{"formula": "amorphous InGaZnO4 with 6.9 OH per nm²", "case": "etch step *Ga + *OH + HBr(g) → *Ga-Br + H2O(g) (HBr turning OH into H2O, with its Br going to Ga), 1.16 nm² cell", "xc": "rev-vdW-DF2//r2SCAN+rVV10", "remark": "not checked against measurements; one patch of a glass that a learned potential made; the surface is metastable, as it has a lower form", "adsorption energy before reaction (negative if bound) [eV]": -0.42, "reaction energy (from the separated reactants to the separated products) [eV]": -0.90, "reaction energy (from the separated reactants to the adsorbed products, before desorption) [eV]": -1.54, "desorption energy of the gaseous product [eV]": 0.64}